First-principles data

crystal; symmetry; system; method; remark; thermopower at 600 K for a doping level of 1e+18 cm⁻³ [μV/K]; thermopower at 600 K for a doping level of 1e+19 cm⁻³ [μV/K]; thermopower at 600 K for a doping level of 1e+20 cm⁻³ [μV/K]; thermopower at 600 K for a doping level of 1e+21 cm⁻³ [μV/K]
Ba3Si4; P42/mnm; n-type conduction; r2SCAN + spin-orbit coupling; The undoped crystal's own electrons and holes change the coefficient by 10 μV/K or more up to 10¹⁹ per cm³ at 300 K, up to 10²⁰ at 600 K and up to 10²⁰ at 900 K, and the second set's often at heavier doping and lower temperature too. Those values hang on the gap, and on giving electrons and holes the same relaxation time. r2SCAN usually makes a gap too narrow. HSE06 gives these bands a gap of 0.33 eV; -96; -109; -153; -83
CaLa2B10O19 (lanthanum calcium borate); C2; p-type conduction; HSE06 + spin-orbit coupling; The holes are so heavy that they may hop rather than move in bands, which the calculation assumes; 820; 622; 424; 229